First-principles data

## InGaAl2N4 (space group Pm), Ge incorporated on the Al sublattice (GeAl) (site 2 of 2), x_Ge = 25%
LDA results
computed widest gap near the Fermi level: 1.460 eV
computed gap between filled and empty levels: 0.000 eV